{"formula": "MgZnSe2", "sg": "P-4m2", "case": "Na on the Zn site, alloy with an ordered atomic arrangement", "xc": "DD-RSH-CAM", "remark": "a charge may not be stable; a lower state may be missing; this method missed its lab check", "transition level above valence band (+2/+1) [eV]": 0.10, "transition level below conduction band (+2/+1) [eV]": 3.65}
{"formula": "[Ru(C6H5O7)(OH)(H2O)2] in water", "case": "octahedral, triplet, ligand bound by 1 alcohol O and 2 carboxyl O, protonated at carboxyl O; ligand, in any protonation state: citrate", "xc": "B3LYP-D4/C-PCM with 12 explicit outer waters", "mean bond length from Ru to the ligand's alcohol O [Å]": 1.921, "mean bond length from Ru to the ligand's carboxyl O [Å]": 1.992, "mean bond length from Ru to hydroxide [Å]": 1.948, "mean bond length from Ru to water [Å]": 2.062, "number of hydrogen bonds donated to the outer waters": 5, "number of hydrogen bonds accepted from the outer waters": 6}
{"formula": "amorphous In-Ga-Zn oxide (In:Ga:Zn = 2:1:2)", "case": "Ga atom (neighbours O at 1.84, 1.90, 1.93 and 1.98 Å; H at 1.89 Å; nearest metal Zn at 2.89 Å; 1.89 Å from the defect) at an O vacancy holding one H (charge 0; as H on metal; the missing O was bonded to 2 In and 1 Ga; nearest metals Ga at 1.6 Å, In at 1.7 Å, Ga at 3.3 Å, In at 3.4 Å and Zn at 3.5 Å)", "xc": "r2SCAN", "remark": "not checked against measurements; a learned potential made the glass; it may ionize in a larger cell; this method's Ga and In couplings were 30 to 70% too small in two measured radicals; the isotropic part lacks core polarization; this form is never the stable one in HSE06", "isotropic ⁶⁹Ga hyperfine coupling [MHz]": 43.5, "principal ⁶⁹Ga hyperfine value (smallest in size) [MHz]": 37.1, "principal ⁶⁹Ga hyperfine value (middle in size) [MHz]": 38.4, "principal ⁶⁹Ga hyperfine value (largest in size) [MHz]": 54.9}
{"formula": "F on O's site in a stack of amorphous HfO2 and amorphous SiO2 between TiN(001) electrodes with 1.7 more O per nm²", "case": "7.5 Å from the electrode's outer plane at interface 1 (with the amorphous HfO2), in the amorphous HfO2, at a site bonded to 3 Hf, 8.6×10¹³ per cm²", "xc": "HSE06", "remark": "one site in one model", "charge state at the electrode's Fermi level [e]": 1, "number of Bader electrons that the electrode gains from the defect": 0.44, "length of the F atom's shortest bond, to Hf [Å]": 2.110, "Bader charge of the F atom [e]": -0.82}
{"formula": "H3PO4-assisted hydrolysis of the Si–N bond in the silicon oxynitride cluster model Si(OSiH3)(NH2)2-NHSiH3 in aqueous solution", "case": "plus 3 explicit H2O, etchant conc. 1 M, proceeding associatively", "xc": "ωB97M-V/SMD//B3LYP-D4", "remark": "this method missed its lab check; probably overstates the barrier, as another protonated group would leave first; another of the molecules may react from a side branch more easily; ωB97M-V's Si-N barriers are far below those from measured etch rates", "gas-phase electronic part of the Gibbs energy barrier at 25 °C [kJ/mol]": 141.3, "continuum solvation part of the Gibbs energy barrier at 25 °C [kJ/mol]": -80.5, "zero-point part of the Gibbs energy barrier at 25 °C [kJ/mol]": -1.4, "thermal enthalpy part of the Gibbs energy barrier at 25 °C [kJ/mol]": -4.3, "entropic (-TΔS) part of the Gibbs energy barrier at 25 °C [kJ/mol]": 7.3}
{"formula": "HfO2 (polar orthorhombic Pca2₁) doped with Tb on 6.25% of the cation sublattice and charge-balanced by vacancies on 1.56% of O sites", "case": "zero stress, single Hf30Tb2O63 SQS, lowest-energy unconstrained switching path found, 32 f.u. reversed", "xc": "r2SCAN", "remark": "not checked against measurements", "switching barrier [meV per formula unit]": 55.0}
{"formula": "diffusion of the pair of substitutional C and a vacancy on Si sites along the (211) twin boundary in C11b WSi2", "xc": "RPBE", "remark": "not checked against measurements", "migration barrier (along [1-20]) [eV]": 1.48, "migration barrier (along [21-5]) [eV]": 1.48, "migration barrier in the easiest direction minus the bulk's [eV]": -0.31}
{"formula": "β-Si3N4(0001) with respective NH2 and NH surface densities of 6.0 and 6.0 nm⁻²", "case": "reaction N-H* + Ta(OEt)5 → N-Ta(OEt)4* + EtOH (first ligand exchange), cell area 1.50 nm²", "xc": "r2SCAN+rVV10", "remark": "this method missed its lab check on barriers", "activation barrier (from the adsorbed state) [eV]": 0.87, "transition-state energy (relative to the separated reactants) [eV]": -0.60, "reverse barrier (from the adsorbed products) [eV]": 0.19, "overall barrier (largest rise from any state to a later one, desorption included) [eV]": 1.27}
{"formula": "pristine Mo(110)", "case": "ordered monolayer of the thiol C6HF5S (R-SH → RS* + ½ H2, R = pentafluorophenyl), 2.86 × 10¹⁴ molecules/cm², 1 per cell", "xc": "r2SCAN+rVV10 on rev-vdW-DF2 geometries", "remark": "not checked against measurements; a packing with broken molecules is lower, so the layer may not last", "reaction energy per molecule (from the uncoated surface and the gas, negative if favourable) [eV]": -2.86}
{"formula": "stibnite Sb2S3", "sg": "Pnma", "case": "Ta on the Sb site, Wyckoff 4c, CN = 5 (S), d_avg = 2.70 Å", "xc": "DD-RSH-CAM", "distance from the Ta atom to its nearest neighbour, S (charge -2) [Å]": 2.38, "displacement of the Ta atom from the lattice site (charge -2) [Å]": 0.21}
{"formula": "monoclinic Ga2O3", "case": "Ge on the Ga site complexed with N on the O site, lowest-energy structure taken separately for each charge", "xc": "DD-r2SCAN", "remark": "the supercell may bias an open shell's anisotropy; not checked against measurements", "lowest principal value of the elastic dipole (positive if it expands the crystal) (charge +1, Fermi level at the valence band top) [eV]": -1.0, "middle principal value of the elastic dipole (positive if it expands the crystal) (charge +1, Fermi level at the valence band top) [eV]": 1.9, "highest principal value of the elastic dipole (positive if it expands the crystal) (charge +1, Fermi level at the valence band top) [eV]": 2.4}
{"formula": "(101) face of α-cristobalite (SiO2) bearing 4.9 single silanols (≡Si–OH) per square nanometre", "case": "reaction B-O-H* + ZrCl4 → B-O-ZrCl3* + HCl (next cycle's ligand exchange; following O-H* + BCl3 → O-BCl2* + HCl and then O-BCl2* + H2O → O-BCl(OH)* + HCl and then O-BCl(OH)* + H2O → O-B(OH)2* + HCl; the grafted B is bonded to one O of the surface), cell area 1.63 nm²", "xc": "r2SCAN+rVV10", "highest occupied level of the slab (after the step, with any gaseous product gone, relative to vacuum) [eV]": -8.19, "lowest unoccupied level of the slab (after the step, with any gaseous product gone, relative to vacuum) [eV]": -3.24, "change in the cell's outward dipole (after the step, with any gaseous product gone, from the surface before the step) [e Å]": -0.48}